At the rev-vdW-DF2 level, Ir(CH3C(O)CC(CH3)O)(CO)2 adsorbed on the Ir(211) surface (remark: some starts fell apart, so it may be short-lived) shows a longest Ir-C bond length in the adsorbate of 2.16 angstrom.